Computed values

Crystal; Symmetry; System; Functional; Result
AsHf2Mg2P3; Pm; at 3 GPa; HSE06; density of states within about 0.2 eV of the Fermi energy 0.104 states/eV per atom
AgCuNiSnTe4; I-4; -; r2SCAN; density of states within about 0.2 eV of the Fermi energy 0.677 states/eV per atom
IrMo4Pt3; Cmm2; -; vdW-DF-cx; density of states within about 0.2 eV of the Fermi energy 0.594 states/eV per atom
AsGe2Ti3Zr3; P-62m; +2% biaxial strain in the (0001) plane, other dimensions held; HSE06; "density of states within about 0.2 eV of the Fermi energy 0.276 states/eV per atom; E_strained − E_unstrained 14.89 meV per atom; average in-plane normal stress (+ tensile, − compressive) 6.314 GPa"
Ca2PdNiZn; Imm2; at 10 GPa; HSE12; density of states within about 0.2 eV of the Fermi energy 0.311 states/eV per atom
Hf2MoPt; Fm-3m; -; rMS-RPBEl; "density of states within about 0.2 eV of the Fermi energy 0.336 states/eV per atom; avg. Fermi velocity vF 4.262 10⁵ m/s"
Y2InGe; Amm2; on the lattice of La2InGe; r²SCAN+SOC; "density of states within about 0.2 eV of the Fermi energy 0.676 states/eV per atom; avg. Fermi velocity vF 3.732 10⁵ m/s"
CGe4Sn3; P3m1; -1% uniaxial strain along [0001]; HSE03; "density of states within about 0.2 eV of the Fermi energy 0.093 states/eV per atom; E_strained − E_unstrained 1.079 meV per atom; uniaxial stress (tension positive) -1.480 GPa"
Mg2PbSeTe3Zn; Amm2; on the lattice of HgMg2ZnSeTe3; vdW-DF3-opt1; density of states within about 0.2 eV of the Fermi energy 0.211 states/eV per atom
GeSiW2; P2/m; -; PBEsol; "density of states within about 0.2 eV of the Fermi energy 0.652 states/eV per atom; avg. Fermi velocity vF 6.692 10⁵ m/s; Hill shear modulus 69.03 GPa; Young's modulus (Voigt–Reuss–Hill average) 187.2 GPa; Poisson's ratio (Hill) 0.356; isotropic aggregate VP 4.848 km s⁻¹"
Y2CuZnP2O2; P-4m2; on the lattice of Y2CuZnAs2O2; PBEsol+U; density of states within about 0.2 eV of the Fermi energy 0.205 states/eV per atom
PtRu2Ti; P4/mmm; -; PBEsol; "density of states within about 0.2 eV of the Fermi energy 1.022 states/eV per atom; avg. Fermi velocity vF 4.100 10⁵ m/s; Hill shear modulus 145.6 GPa; Young's modulus (Voigt–Reuss–Hill average) 371.9 GPa; second-order elastic constant C11 408.4 GPa; second-order elastic constant C12 210.0 GPa"